{"compound": "monoclinic AgCuGa2Te2Se2", "space_group": "C2", "method": "hybrid DFT (HSE06)", "valence-band Nv*K* at the HSE06 level": 1.0, "HSE06 hole effective mass along the lightest direction [mₑ]": 0.25, "HSE06 hole effective mass along the heaviest direction [mₑ]": 0.82, "smallest HSE06 direct gap between the top two valence bands near the band edge [eV]": 0.07, "assured hole Fermi surface complexity factor (HSE06)": 1.0, "assured hole DOS mass mdh calculated with the HSE06 hybrid functional [mₑ]": 0.42}
{"compound": "trigonal Bi2SbSe3", "space_group": "P-3m1", "method": "DFT (r2SCAN)", "bulk modulus K [GPa]": 24}
{"compound": "CdI2-type GeTe2", "system": "elements: metals", "method": "r2SCAN+rVV10", "energy cost of the most favourable interchange of two atoms of different species [eV]": 0.08}
{"compound": "tetragonal NiMn2N2", "space_group": "I4/mmm", "method": "DFT (r2SCAN)", "cell volume per atom [Å^3/atom]": 9.7}
{"compound": "cubic TlZnF3", "space_group": "Pm-3m", "method": "hybrid DFT (HSE06)", "E_form [eV/atom]": -2.21}
{"compound": "tetragonal Sr2NiIrO6", "space_group": "I4/m", "method": "DFT (r2SCAN)", "calculated density [g/cm^3]": 7.18, "decomposition energy (negative if stable) [meV atom⁻¹]": -33, "E_coh [eV/atom]": 5.16}
{"compound": "cubic CaCu3Ir4O12", "space_group": "Im-3", "method": "DFT (r2SCAN)", "calculated density [g/cm^3]": 9.54, "decomposition energy (negative if stable) [meV atom⁻¹]": 61, "E_coh [eV/atom]": 4.89, "Fermi-level density of states [per eV per atom]": 0.34}
{"compound": "orthorhombic SrAu2", "space_group": "Imma", "method": "DFT (LDA)", "shear elastic modulus [GPa]": 24, "E [GPa]": 65}